formula; system; method; remark; result
reaction Rh(EtCp)(chd)* → Rh(cyclo[CH2CHCHCHCHCH])(EtCp)* + H* on Rh(100); chd: 1,3-cyclohexadiene; optB88-vdW//rev-vdW-DF2; "the same calculation in rev-vdW-DF2 missed its lab check; a lower path, on which other bonds change too, may exist"; "activation energy from the adsorbed reactant 1.08 eV; Ea,app (from the gas-phase reactant) -0.78 eV"
clean (1̄11) face of HfO₂ in the monoclinic phase; Co atom (bonded to 7 C, and to Hf of the surface) of intact adsorbed CoCp(CO)2, coverage 0.76 per nm²; r2SCAN ΔSCF on r2SCAN+rVV10 geometries; "its lab check passed, but had no case like this; its calibration, in a metal, may not carry over; less sure for a transition metal in a compound"; binding energy Eb of the cobalt 2p3/2 level with respect to the vacuum level of the surface without adsorbates (calibrated to one measured line) 785.33 eV